DFT results

| Crystal | Symmetry | Theory | Result |
|---|---|---|---|
| rhombohedral Ag$_{3}$Zn$_{2}$Ga$_{6}$ | R$\bar{3}$m, no. 166 | DFT (r2SCAN) | Im ε$_{inter}$ at ħω = 0.5 eV 203; Im ε$_{inter}$ at ħω = 0.75 eV 100; Im ε$_{inter}$ at ħω = 1 eV 53; Im ε$_{inter}$ at ħω = 1.25 eV 37; Im ε$_{inter}$ at ħω = 1.5 eV 26; Im ε$_{inter}$ at ħω = 2 eV 23 |
| NbNiCu | P6/mmm | DFT (r2SCAN) | Im ε$_{inter}$ at ħω = 3 eV 18; Im ε$_{inter}$ at ħω = 5 eV 8.1 |
| orthorhombic BaCu$_{2}$Zn$_{5}$ | Immm, no. 71 | DFT (r2SCAN) | Im ε$_{inter}$ at ħω = 0.5 eV 100; Im ε$_{inter}$ at ħω = 0.75 eV 58; Im ε$_{inter}$ at ħω = 1 eV 46; Im ε$_{inter}$ at ħω = 1.25 eV 37; Im ε$_{inter}$ at ħω = 1.5 eV 27; Im ε$_{inter}$ at ħω = 2 eV 14 |
| hexagonal Hf$_{2}$Ni$_{3}$Al | P6$_{3}$/mmc, no. 194 | DFT (r2SCAN) | Im ε$_{inter}$ at ħω = 0.5 eV 98; Im ε$_{inter}$ at ħω = 0.75 eV 70; Im ε$_{inter}$ at ħω = 1 eV 44; Im ε$_{inter}$ at ħω = 1.25 eV 30; Im ε$_{inter}$ at ħω = 1.5 eV 26; Im ε$_{inter}$ at ħω = 2 eV 24 |
| tetragonal scandium nickel borocarbide | I4/mmm, no. 139 | DFT (r2SCAN) | Im ε$_{inter}$ at ħω = 3 eV 12; Im ε$_{inter}$ at ħω = 5 eV 8.1 |
| orthorhombic Y$_{3}$Pt$_{2}$Ga$_{7}$ | Cmmm, no. 65 | DFT (r2SCAN) | Im ε$_{inter}$ at ħω = 0.5 eV 49; Im ε$_{inter}$ at ħω = 0.75 eV 34; Im ε$_{inter}$ at ħω = 1 eV 39; Im ε$_{inter}$ at ħω = 1.25 eV 34; Im ε$_{inter}$ at ħω = 1.5 eV 32; Im ε$_{inter}$ at ħω = 2 eV 20 |
| monoclinic Mg$_{5}$Cu$_{4}$ | C2/m, no. 12 | DFT (r2SCAN) | Im ε$_{inter}$ at ħω = 0.5 eV 50; Im ε$_{inter}$ at ħω = 0.75 eV 23; Im ε$_{inter}$ at ħω = 1 eV 20; Im ε$_{inter}$ at ħω = 1.25 eV 20; Im ε$_{inter}$ at ħω = 1.5 eV 19; Im ε$_{inter}$ at ħω = 2 eV 21 |
| Mg3Pd2Au2 | C2/m | DFT (r2SCAN) | Im ε$_{inter}$ at ħω = 3 eV 8.8; Im ε$_{inter}$ at ħω = 5 eV 4.5 |